Simulation summary

We ran r²SCAN on cubic copper(I) chloride in F4̄3m (on the lattice of CuBr) and found that its hole eff. mass (directional harmonic avg.) is 1.196 m_e. When unstrained CuCl (F-43m) is measured, the hole mass is 2 m_e (from emission band temperature shift, exciton-electron collision emission).

We ran AM05 on stishovite (SiO2) in P42/mnm (-3.6% uniaxial strain along [110], other dimensions held) and found that its hole eff. mass (directional harmonic avg.) is 1.157 m_e.

When rhombohedral ordered In₀.₅Al₀.₅N in R3m (+1.5% biaxial strain in the (0001) plane) is calculated with PBE, the hole eff. mass (directional harmonic avg.) is 0.333 m_e.

We ran PBEsol on w-boron nitride in P6₃mc (+1.5% shear strain between [11-20] and [0001]) and found that its hole eff. mass (directional harmonic avg.) is 0.689 m_e, its E(ε) − E(0) is 1.380 meV/atom and its shear stress τ is 4.994 GPa.